Computed values

compound; method; maximum local spin moment [μB]; measured
spinel Co₃O₄; LDA (VWN); 2.131; ordered moment 3.26 μB (spinel, for Co, 4.2 K, Co2+ on tetrahedral A sites)